- the first transition state in the aqueous cleavage of the Si-Si bond of Si(OH)F2-SiH3 (a cluster model of silicon) by HF, 3 further explicit waters, etchant at 1 mol/L, associative path; at this point: Si-F forms and 2 H transfers: B3LYP-D4/C-PCM length of the Si–Si bond to the leaving group 2.329 Å, imag. freq. (abs. value) 188 cm^-1, Si-F distance (forming bond) 2.303 Å, entering group–reaction centre–leaving group angle 76 °
- the first intermediate in the aqueous cleavage of the Si-Si bond of SiF2-Si on an edge of a ten-atom cage cut from silicon and capped with H, as on a (100) face (a cluster model of silicon) by water, 3 further explicit waters, in pure water, associative path; at this point: adduct: B3LYP-D4/C-PCM length of the Si–Si bond to the leaving group 2.359 Å, interatomic distance between Si and O in the new bond 1.716 Å, angle between the newly formed bond and the leaving-group bond 121 °
- the first transition state in the aqueous oxidation of the Si-Si bond of SiH2(OH)-Si(GeH3)3 (a cluster model of SiGe) by HO2⁻, 3 further explicit waters, etchant at 1 mol/L, multistep oxidation; at this point: Si-O forms: B3LYP-D4/C-PCM length of the Si–Si bond to the leaving group 2.350 Å, imag. freq. (abs. value) 66 cm^-1, Si-O distance (forming bond) 2.249 Å, entering group–reaction centre–leaving group angle 84 °
- fourth transition state in the aqueous cleavage of the Si-Si bond of SiH2(OH)-SiF3 (a cluster model of silicon) by water, 3 further explicit waters, in pure water, associative path; at this point: 2 H transfers: B3LYP-D4/C-PCM length of the Si–Si bond to the leaving group 4.020 Å, imag. freq. (abs. value) 1056 cm^-1
- first transition state in the aqueous cleavage of the Si-Si bond of Si(SiH3)F2-SiH3 (a cluster model of silicon) by HF, 2 further explicit waters, etchant at 1 mol/L, associative path; at this point: Si-F forms and H transfer: B3LYP-D4/C-PCM length of the Si–Si bond to the leaving group 2.343 Å, imag. freq. (abs. value) 158 cm^-1, Si-F distance (forming bond) 2.255 Å, entering group–reaction centre–leaving group angle 77 °
- third transition state in the aqueous oxidation of the Si-Si bond of SiF-Si across the dimer of a nine-atom cage cut from Si(100) and capped with H (a cluster model of silicon) by HO2⁻, 3 further explicit waters, etchant at 1 mol/L, multistep oxidation; at this point: Si-O forms, O-O breaks and 2 H transfers: B3LYP-D4/C-PCM length of the Si–Si bond to the leaving group 4.083 Å, imag. freq. (abs. value) 464 cm^-1
- second transition state in the aqueous oxidation of the Si-Si bond of SiH2(OH)-Si(OH)3 (a cluster model of silicon) by peracetic acid, 3 further explicit waters, etchant at 1 mol/L, multistep oxidation; at this point: Si-O forms, Si-Si breaks and O-O breaks: B3LYP-D4/C-PCM length of the Si–Si bond to the leaving group 2.404 Å, imag. freq. (abs. value) 177 cm^-1, Si-O distance (forming bond) 2.414 Å, entering group–reaction centre–leaving group angle 44 °
- the third intermediate in the aqueous cleavage of the Si-Si bond of SiH3-SiH3 (a cluster model of silicon) by HF2⁻, 3 further explicit waters, etchant at 1 mol/L, associative path; at this point: with the bond broken and a new group on the center: B3LYP-D4/C-PCM length of the Si–Si bond to the leaving group 4.410 Å
- gaseous Si(SiH3)3⁻, singlet, anion of: tris(silyl)silicon: ωB97X-D3(BJ) Si-Si distance (center to ligand) 2.323 Å, Si-Si-Si angle (at the central atom) 90 degrees
- gaseous Si(SiMe3)F2⁺, singlet, cation of: difluoro(trimethylsilyl)silicon: ωB97X-D3(BJ) Si–Si interatomic distance 2.432 Å, distance from central Si to ligand F 1.558 Å, F-Si-F angle (at the central atom) 110 degrees, smallest F-Si-Si angle (at the central atom) 125 degrees, largest F-Si-Si angle (at the central atom) 126 degrees
- the first transition state in the aqueous cleavage of the Si-Si bond of SiF-Si at a corner of a ten-atom cage cut from silicon and capped with H, as on a (111) face (a cluster model of silicon) by water, 3 further explicit waters, in pure water, associative path; at this point: Si-O forms: B3LYP-D4/C-PCM length of the Si–Si bond to the leaving group 2.425 Å, imag. freq. (abs. value) 73 cm^-1, Si-O distance (forming bond) 1.897 Å, entering group–reaction centre–leaving group angle 85 °
- gas-phase transition state leading from Co(CH2CHCH2)(CO)2 and Si2H6 to the oxidative-addition product Co(CH2CHCH2)(SiH3)2(CO)2, singlet path: ωB97X-D3(BJ) interatomic distance of the Si–Si bond undergoing cleavage 2.38 Å, MBO of the breaking Si–Si bond 0.86, Co-Si distance (shorter forming bond) 2.72 Å, Co-Si Mayer bond order (shorter forming bond) 0.20, Co-Si distance (longer forming bond) 2.84 Å, Co-Si Mayer bond order (longer forming bond) 0.18